Task: estimate the PET-OMat-S (machine-learned potential) result for TaPd<sub>9</sub>Sb<sub>2</sub> (No. 123).
Answer: formation energy per atom -0.41 eV/atom

Experiment gives Zn2TiO4 (P4322) a formation enthalpy of -1649.8 kJ/mol (tetragonal, 298 K).
Task: estimate the vdW-DF2 result for ordered inverse spinel Zn<sub>2</sub>TiO<sub>4</sub> (remark: doubtful: it includes the strain energy of another functional's geometry).
Answer: formation energy per atom -2.36 eV/atom

Q: What does r2SCAN+D3(BJ) give for Mg2IrZn2 (C2/c)?
A: The formation energy per atom is -0.30 eV/atom.

Task: estimate the AM05 result for RuCo<sub>2</sub>Ni<sub>3</sub>Al<sub>6</sub> (No. 10) (remark: doubtful: it includes the strain energy of another functional's geometry).
Answer: formation energy per atom -0.66 eV/atom

Task: estimate the BEEF-vdW result for TiNbCoSi<sub>2</sub> (No. 12).
Answer: formation energy per atom -0.73 eV/atom

Task: estimate the PBEsol result for Ta<sub>16</sub>Cu<sub>2</sub>Au<sub>2</sub>Al<sub>3</sub>Ga (No. 97).
Answer: formation energy per atom -0.08 eV/atom

Task: estimate the BEEF-vdW result for La<sub>2</sub>CoSiGe (No. 8) (remark: doubtful: it includes the strain energy of another functional's geometry).
Answer: formation energy per atom -0.63 eV/atom

Q: What does r²SCAN give for ZrCu<sub>4</sub>Al (No. 216)?
A: The formation energy per atom is -0.21 eV/atom.